1. gas-phase reaction Si(CH3)2(N(CH3)2)2 + SiCl(OSiH3)3 → SiCl(CH3)2(N(CH3)2) + Si(OSiH3)3(N(CH3)2), second reactant: a molecular model of a chloride; surface modeled: silica: transition-state theory with Eckart tunneling on r2SCAN-D4//ωB97X-D3(BJ) (remark: not checked against measurements; part of the path wasn't followed, so the barrier may be higher) log10 of the rate constant in cm³ molecule⁻¹ s⁻¹ (100 °C, high-pressure limit) -31.7, log10 of the rate constant in cm³ molecule⁻¹ s⁻¹ (200 °C, high-pressure limit) -28.8, log10 of the rate constant in cm³ molecule⁻¹ s⁻¹ (300 °C, high-pressure limit) -26.8, log10 of the rate constant in cm³ molecule⁻¹ s⁻¹ (400 °C, high-pressure limit) -25.4